{"formula": "SrPtGe2", "sg": "Cmcm", "xc": "r2SCAN", "volume [Å³/atom]": 21.6}
{"formula": "B2 Bi2 Ca1 O7", "sg": "No. 176", "xc": "r2SCAN+rVV10", "magnetic moment [μB/atom]": 0.00}
{"formula": "Cd4 Hg1 Te5", "sg": "No. 160", "xc": "r2SCAN, on the structure from r2SCANh", "electronic permittivity in r2SCAN": 8.76}
{"formula": "KGe2V3O9", "sg": "P63/mmc", "xc": "r2SCAN+U", "lowest optical vibration [cm⁻¹]": 55}
{"formula": "Ag2 Ga9 Mg3", "sg": "No. 71", "xc": "r2SCAN", "magnetic moment [μB/atom]": 0.00}
{"formula": "Co2 Ga1 Zn1", "sg": "No. 139", "xc": "r2SCAN", "largest atomic moment [μB]": 1.16, "magnetisation [T]": 0.00, "size of the spin polarisation at Fermi level [%]": 0.00, "lead of parallel spins over the best other order [meV per magnetic atom]": -31}
{"formula": "Ge1 Ni1 Rh1", "sg": "No. 62", "xc": "r2SCAN+rVV10, for the best-conducting or the mean polarisation", "remark": "above a zero of ε1 at 0.44 eV that is too damped to count", "energy of the lowest plasmon for the best-conducting or the mean polarisation [eV]": 20.14}
{"formula": "Ga1 O4 Ta1", "sg": "No. 30", "xc": "HSE06", "magnetic moment [μB/atom]": 0.00}
{"formula": "Heusler Co₂MnGa", "sg": "No. 225", "xc": "r2SCAN", "density [g/cm³]": 8.81, "energy above competing phases [meV/atom]": 2, "cohesive energy [eV/atom]": 4.09, "states at Fermi level [per eV per atom]": 0.59}
{"formula": "S1 Se1 Sn1", "sg": "No. 156", "xc": "HSE06+D3", "calculated least direct gap [eV]": 2.29, "density [g/cm³]": 5.48, "energy above competing phases [meV/atom]": 14}
{"formula": "MAX-phase V₂GaC", "xc": "r2SCAN, Reuss's bound at 300 K", "Reuss bulk modulus at 300 K by r2SCAN [GPa]": 181.1}
{"formula": "Cd2 Mg1 S3", "sg": "No. 36", "xc": "r2SCAN", "lattice thermal conductivity in its best direction at 300 K by the Boltzmann equation in r2SCAN [W/(m K)]": 7.38}